Computed values

formula & case & functional & remark & log Keq at 25 °C \\
\hline
the aqueous equilibrium [WO4]²⁻ + C6H6O ⇌ [WO3(C6H5O)(OH)]²⁻ & ligand, in any protonation state: phenolate & r2SCAN-D4/SMD//B3LYP-D4 with 12 explicit outer waters & not checked against measurements, and ωB97M-V/SMD's mean absolute error on binding constants is 2.5 log units & -4.3 \\